First-principles data

| compound | case | method | remark | result |
|---|---|---|---|---|
| amorphous In-Ga-Zn oxide (In:Ga:Zn = 3:1:2) | O atom (bonded to 2 In and 1 Ga at 1.86 to 2.23 Å), defect-free, quenched sample 2 | r2SCAN with semicore states | such values missed their lab check; a learned potential made the glass | ¹⁷O quadrupolar coupling constant C_Q 6.78 MHz |
| the reaction C2H4* → 2 CH2* on Ru(0001) | - | RPBE//rev-vdW-DF2 | not checked against measurements | reaction energy for separately adsorbed reactants and products -0.01 eV |
| co-substituted Mg_Ga–O_N pair at the 180° (10-10) DW in wurtzite-phase GaN | m-plane IDB*, defect in the 0 charge state at (0.333, 0.667, 0) + (0.333, 0.667, -0.5), nonpolar parent setting, areal density 1/(99 Å²) | r2SCAN+rVV10 | not checked against measurements | defect–domain-wall binding energy (positive = attractive) -0.032 eV; absolute energy difference between the two domains 0.467 eV |
| AlCl3 adsorbed on Al-terminated RuAl(100) precovered with 3.1 (Cp) per nm² | A = 1.61 nm² | rev-vdW-DF2 | an adsorbed state may be short-lived | longest Al-Cl bond length in the adsorbate 2.16 Å |